Calculated properties

Task: estimate the MEAM (force field) result for V3Ni2 (I4/mmm) (+2% uniaxial strain along [001]).
Answer: E_strain 3.997 meV atom⁻¹ and uniaxial stress (tension positive) 5.077 GPa

Q: What does SevenNet-0+D3(BJ) (machine-learned potential) give for Al2Se5 (C2/m) (-2% uniaxial strain along [010])?
A: The E_strain is 2.241 meV atom⁻¹ and the uniaxial stress (tension positive) is -1.444 GPa.

Task: estimate the PET-MAD-S 1.6 (machine-learned potential) result for Al3AsSb2 (P3m1) (-1.6% biaxial strain in the (0001) plane).
Answer: E_strain 5.324 meV atom⁻¹ and average in-plane stress (tensile positive) -1.993 GPa

Q: What does DFT-PBEsol give for Li3N (Pm-3m) (-1% uniaxial strain along [001])?
A: The E_strain is 0.531 meV atom⁻¹ and the uniaxial stress (tension positive) is -1.173 GPa.

Task: estimate the DFT (r2SCAN) result for Sc3GaAlN5 (R3m) (+1.5% uniaxial strain along [0001]).
Answer: E_strain 2.530 meV atom⁻¹ and uniaxial stress (tension positive) 4.178 GPa

Task: estimate the DFT-PBEsol result for AgGaCl3Br (P1) (+2% uniaxial strain along [100]).
Answer: E_strain 0.185 meV atom⁻¹ and uniaxial stress (tension positive) 0.096 GPa

Task: estimate the PET-MAD-S 1.6+D3(BJ) (machine-learned potential) result for AgNCO (P2_1/m) (+2% biaxial strain in the (001) plane).
Answer: E_strain 1.063 meV atom⁻¹ and average in-plane stress (tensile positive) 0.598 GPa

Q: What does rigid-ion Morse (force field) give for magnesium aluminate spinel (Fd-3m) (-3% biaxial strain in the (110) plane, other dimensions held)?
A: The E_strain is 27.48 meV atom⁻¹ and the average in-plane stress (tensile positive) is -16.62 GPa.

Task: estimate the PET-OMat-S (machine-learned potential) result for CsBeBrCl2 (Cc) (+2.4% uniaxial strain along [100]).
Answer: E_strain 0.869 meV atom⁻¹ and uniaxial stress (tension positive) 0.325 GPa

Task: estimate the HSEsol result for Ca3GaO (Pm-3m) (+1.6% biaxial strain in the (001) plane) (remark: doubtful: the k-mesh, or the interpolation on it, may be too coarse).
Answer: E_strain 4.272 meV atom⁻¹ and average in-plane stress (tensile positive) 1.860 GPa

Task: estimate the DFT (r2SCAN) result for ScInN2 (P4/nmm) (-1.5% biaxial strain in the (001) plane).
Answer: E_strain 6.653 meV atom⁻¹ and average in-plane stress (tensile positive) -5.826 GPa

Q: What does DFT (LDA) give for SiSn (P-6m2) (+1.6% biaxial strain in the (0001) plane)?
A: The E_strain is 5.782 meV atom⁻¹ and the average in-plane stress (tensile positive) is 2.203 GPa.

Task: estimate the MACE-MPA-0 (machine-learned potential) result for Cu4ZrS4 (I-42m) (-1.6% biaxial strain in the (110) plane).
Answer: E_strain 4.225 meV atom⁻¹ and average in-plane stress (tensile positive) -2.342 GPa

Task: estimate the DFT (r2SCAN) result for AgSnGaF6 (P312) (-3% biaxial strain in the (11-20) plane, other dimensions held).
Answer: E_strain 11.17 meV atom⁻¹ and average in-plane stress (tensile positive) -4.090 GPa

Task: estimate the DFT (r2SCAN) result for Sc2ZnGeN4 (I-4) (+2.4% biaxial strain in the (110) plane).
Answer: E_strain 11.32 meV atom⁻¹ and average in-plane stress (tensile positive) 5.956 GPa

Task: estimate the HSEsol result for Cu2ZnSnSeTe3 (Cm) (+3% biaxial strain in the (001) plane).
Answer: E_strain 9.959 meV atom⁻¹ and average in-plane stress (tensile positive) 1.948 GPa

Q: What does DFT-PBEsol give for HgZn7S6Te2 (P3m1) (+3% biaxial strain in the (0001) plane, other dimensions held)?
A: The E_strain is 17.29 meV atom⁻¹ and the average in-plane stress (tensile positive) is 3.926 GPa.

Q: What does DFT (r2SCAN) give for Sn2S3Se (Ima2) (-3% biaxial strain in the (001) plane)?
A: The E_strain is 13.79 meV atom⁻¹ and the average in-plane stress (tensile positive) is -3.102 GPa.

Task: estimate the vdW-DF-C09 result for Ba2ZrPbO6 (Fm-3m) (+1% uniaxial strain along [111]).
Answer: E_strain 0.871 meV atom⁻¹ and uniaxial stress (tension positive) 1.812 GPa

Q: What does AM05 give for AlB3P4 (Cm) (+1.6% biaxial strain in the (010) plane, other dimensions held)?
A: The E_strain is 7.481 meV atom⁻¹ and the average in-plane stress (tensile positive) is 5.277 GPa.

Q: What does DFT (r2SCAN) give for RbKO2 (C2/c) (+2.25% uniaxial strain along [001], other dimensions held)?
A: The E_strain is 1.492 meV atom⁻¹ and the uniaxial stress (tension positive) is 1.031 GPa.

Q: What does HISS+SOC give for In3BN2P2 (P-4m2) (+1.5% biaxial strain in the (001) plane, other dimensions held)?
A: The E_strain is 6.325 meV atom⁻¹ and the average in-plane stress (tensile positive) is 4.003 GPa.

Task: estimate the CHGNet 0.3.0 (machine-learned potential) result for ZB indium phosphide (-2% biaxial strain in the (110) plane).
Answer: E_strain 1.830 meV atom⁻¹ and average in-plane stress (tensile positive) -0.496 GPa

Q: What does vdW-DF-C09 give for TeSe2 (R-3m) (+3% biaxial strain in the (0001) plane)?
A: The E_strain is 11.75 meV atom⁻¹ and the average in-plane stress (tensile positive) is 2.204 GPa.

Q: What does DFT-PBEsol give for coloradoite (mercury telluride) (+2.4% biaxial strain in the (001) plane, other dimensions held)?
A: The E_strain is 10.28 meV atom⁻¹ and the average in-plane stress (tensile positive) is 1.893 GPa.

Q: What does DFT (r2SCAN) give for In5P4Sb (I-4m2) (-1% biaxial strain in the (001) plane)?
A: The E_strain is 1.497 meV atom⁻¹ and the average in-plane stress (tensile positive) is -0.882 GPa.

Task: estimate the SevenNet-0 (machine-learned potential) result for GaPOS3 (P1) (-1.2% uniaxial strain along [001]).
Answer: E_strain 0.261 meV atom⁻¹ and uniaxial stress (tension positive) -0.319 GPa

Q: What does DFT-PBEsol give for Mg3Ga2O6 (R3m) (-1.6% biaxial strain in the (0001) plane)?
A: The E_strain is 5.483 meV atom⁻¹ and the average in-plane stress (tensile positive) is -5.075 GPa.

Q: What does hybrid DFT (HSE06) give for MgAg2Al2 (C2/m) (+3.6% biaxial strain in the (001) plane, other dimensions held) (remark: doubtful)?
A: The E_strain is 27.14 meV atom⁻¹.

Q: What does DFT (r2SCAN) give for AlB5P5As (Pm) (+2% uniaxial strain along [010])?
A: The E_strain is 4.761 meV atom⁻¹ and the uniaxial stress (tension positive) is 5.652 GPa.

Task: estimate the OFR2 result for 2H delafossite silver aluminate (-1% biaxial strain in the (0001) plane).
Answer: E_strain 2.795 meV atom⁻¹ and average in-plane stress (tensile positive) -3.920 GPa

Q: What does DFT (r2SCAN) give for MgCd5S6 (Cm) (-3.6% biaxial strain in the (010) plane, other dimensions held)?
A: The E_strain is 28.91 meV atom⁻¹ and the average in-plane stress (tensile positive) is -5.525 GPa.